Simulation summary

rev-vdW-DF2 run on one N atom in Nb(110) (substitutional site, top surface layer), N moves off-site on relaxation (remark: this method missed its lab check on pure metals) finished: E_form(N_Nb) with respect to NH3(g) − 3/2 H2(g) and solid Nb = -0.54 eV, seg. energy (ref. like site at depth 4.6 Å, negative favors this site) = -1.25 eV
DFT-LDA run on monolayer WSe2 on bilayer MoSe2 with the bottom-to-top stacking sequence AbA CaC AcA, anion positions in capital letters, lowest plane first, strained to remove the lattice mismatch (remark: not checked against measurements) finished: absolute VBM position (referenced to the vacuum above) = -5.156 eV, conduction band edge with respect to the vacuum level above the slab = -4.194 eV
scalar-relativistic CCSD(T) run on Al + Ca system (two neutral atoms in free space), state: lowest found, energy reference: free atoms (remark: not checked against measurements) finished: interatomic potential at 1.1 Å = 54.77 eV, interatomic potential at 1.2 Å = 37.13 eV, interatomic potential at 1.3 Å = 25.55 eV, interatomic potential at 1.4 Å = 18.10 eV, interatomic potential at 1.5 Å = 13.22 eV, interatomic potential at 1.6 Å = 9.910 eV
PBEsol + SOC + Landauer transport run on B-doped Σ7 (321)[-111] symmetric tilt grain boundary of fcc Ir, interstitial solute, N/A = 3.62 nm⁻² (remark: the same calculation in r2SCAN missed its lab check on pure metals' clean boundaries; may not be converged) finished: excess specific resistance relative to the clean boundary = -0.088 fΩ m², RA = 0.654 fΩ m², ⟨R⟩, average electron reflection probability = 55.6 %, areal Landauer conductance = 0.8491 ×10¹⁵ S/m²
rev-vdW-DF2 run on Rh(acac)3 adsorbed on Rh(111) precovered with 23.5 B per nm², 1.57 nm² cell, acac: acetylacetonate (remark: this method missed its lab check on clean surfaces; the surface itself rearranges; the layer has a lower arrangement that the search missed; the search may have missed a lower arrangement of the layer) finished: E_ads (negative if bound) = -1.58 eV, change in E_ads with respect to the pristine surface (positive = less strongly bound) = 0.86 eV
CCSD(T)//ωB97X-D3(BJ) run on gaseous SiCl(OH)3, name: chlorotrihydroxysilane (remark: not checked against measurements; the ion is at best metastable) finished: adiabatic EA (anion relaxes to weakly associated fragments) = -0.28 eV, negative-ion vertical detachment energy (ion made up of loosely held fragments) = 4.08 eV
CCSD(T)//ωB97X-D3(BJ) run on gas-phase dissociative electron attachment e⁻ + AlMe(OMe)2 → AlMe(OMe) + OCH3⁻ (remark: not checked against measurements) finished: thermochemical threshold at 0 K = 3.47 eV
a collision-limit estimate on ωB97M-V//PBE0-D3(BJ) run on gas-phase reaction Hf(NH2)(NMe2)3 → Hf(NMe2)3 + NH2 (remark: not checked against measurements) finished: maximum possible log10 k∞ at 200 °C, k∞ in s⁻¹ = -32.1, maximum possible log10 k∞ at 300 °C, k∞ in s⁻¹ = -23.4, maximum possible log10 k∞ at 400 °C, k∞ in s⁻¹ = -17.4